Computed values

Calculations on a dilute Cu solute in WCrCo2B2 in Pmn21 with DFT-r2SCAN yield an enthalpy of solution of Cu of 0.82 eV, a Cu dissolution enthalpy under solute-saturated conditions of 0.82 eV, a volume change per Cu solute atom of 1.2 Å3 and a solution enthalpy difference (at saturation minus from the element) of 0.00 eV.
Calculations on Cu at infinite dilution in N₃Nb₂Ta in P6̄m2 with DFT-r2SCAN yield an enthalpy of solution of Cu of 2.46 eV, a Cu dissolution enthalpy under solute-saturated conditions of 2.46 eV, a volume change per Cu solute atom of -2.1 Å3 and a solution enthalpy difference (at saturation minus from the element) of 0.00 eV.
Calculations on Cu at infinite dilution in Al₄C₁₁Nb₄Si₄ in R3̄m with DFT-r2SCAN yield an enthalpy of solution of Cu of 2.10 eV, a Cu dissolution enthalpy under solute-saturated conditions of 2.26 eV, a volume change per Cu solute atom of -0.7 Å3 and a solution enthalpy difference (at saturation minus from the element) of 0.16 eV.
With DFT-r2SCAN, we obtain for a dilute Cu solute in Nb3WB4 in Amm2 an enthalpy of solution of Cu of 1.39 eV, a Cu dissolution enthalpy under solute-saturated conditions of 1.39 eV, a volume change per Cu solute atom of 7.1 Å3 and a solution enthalpy difference (at saturation minus from the element) of 0.00 eV.
Calculations on a dilute Cu solute in W7Re2B4C7 in Pmm2 with DFT-r2SCAN yield an enthalpy of solution of Cu of 3.16 eV, a Cu dissolution enthalpy under solute-saturated conditions of 3.16 eV, a volume change per Cu solute atom of -0.2 Å3 and a solution enthalpy difference (at saturation minus from the element) of 0.00 eV.
With DFT-r2SCAN, we obtain for Cu at infinite dilution in C₃SiTi₄ MAX phase an enthalpy of solution of Cu of 0.51 eV, a Cu dissolution enthalpy under solute-saturated conditions of 0.58 eV, a volume change per Cu solute atom of 2.5 Å3 and a solution enthalpy difference (at saturation minus from the element) of 0.07 eV.
With DFT-r2SCAN, we obtain for Cu at infinite dilution in molybdenum monocarbide (MoC) in I4₁md an enthalpy of solution of Cu of 4.06 eV, a Cu dissolution enthalpy under solute-saturated conditions of 4.06 eV, a volume change per Cu solute atom of -1.3 Å3 and a solution enthalpy difference (at saturation minus from the element) of 0.00 eV.
Calculations on Cu at infinite dilution in rock-salt tantalum monocarbide in Fm3̄m with DFT-r2SCAN yield an enthalpy of solution of Cu of 2.40 eV, a Cu dissolution enthalpy under solute-saturated conditions of 2.40 eV, a volume change per Cu solute atom of -0.2 Å3 and a solution enthalpy difference (at saturation minus from the element) of 0.00 eV.
Calculations on a dilute Cu solute in Ti2TaC2N in P-3m1 with DFT-r2SCAN yield an enthalpy of solution of Cu of 2.66 eV, a Cu dissolution enthalpy under solute-saturated conditions of 2.66 eV, a volume change per Cu solute atom of 9.1 Å3 and a solution enthalpy difference (at saturation minus from the element) of 0.00 eV.
Calculations on Cu at infinite dilution in Na₂Rb in Fd3̄m with DFT-r2SCAN yield an enthalpy of solution of Cu of 1.52 eV, a Cu dissolution enthalpy under solute-saturated conditions of 1.52 eV, a volume change per Cu solute atom of -73.6 Å3 and a solution enthalpy difference (at saturation minus from the element) of 0.00 eV.
Calculations on a dilute Cu solute in Zr3TaBN3 in Cmcm with DFT-r2SCAN yield an enthalpy of solution of Cu of 0.63 eV, a Cu dissolution enthalpy under solute-saturated conditions of 0.63 eV, a volume change per Cu solute atom of 7.7 Å3 and a solution enthalpy difference (at saturation minus from the element) of 0.00 eV.
With DFT-r2SCAN, we obtain for Cu at infinite dilution in C₃Re₄W in P6̄m2 an enthalpy of solution of Cu of 2.71 eV, a Cu dissolution enthalpy under solute-saturated conditions of 2.71 eV, a volume change per Cu solute atom of -0.9 Å3 and a solution enthalpy difference (at saturation minus from the element) of 0.00 eV.
With DFT-r2SCAN, we obtain for a dilute Cu solute in Ta2W4Mo3 in I4mm an enthalpy of solution of Cu of 1.49 eV, a Cu dissolution enthalpy under solute-saturated conditions of 1.49 eV, a volume change per Cu solute atom of -3.1 Å3 and a solution enthalpy difference (at saturation minus from the element) of 0.00 eV.
Calculations on Cu at infinite dilution in B₂CTiV in R3̄m with DFT-r2SCAN yield an enthalpy of solution of Cu of 2.68 eV, a Cu dissolution enthalpy under solute-saturated conditions of 2.68 eV, a volume change per Cu solute atom of 9.2 Å3 and a solution enthalpy difference (at saturation minus from the element) of 0.00 eV.
With DFT-r2SCAN, we obtain for Cu at infinite dilution in MoTaW₂ in P1 an enthalpy of solution of Cu of 1.87 eV, a Cu dissolution enthalpy under solute-saturated conditions of 1.87 eV, a volume change per Cu solute atom of -2.5 Å3 and a solution enthalpy difference (at saturation minus from the element) of 0.00 eV.
Calculations on Cu at infinite dilution in CTaTi in I4₁md with DFT-r2SCAN yield an enthalpy of solution of Cu of 2.47 eV, a Cu dissolution enthalpy under solute-saturated conditions of 2.65 eV, a volume change per Cu solute atom of -3.9 Å3 and a solution enthalpy difference (at saturation minus from the element) of 0.18 eV.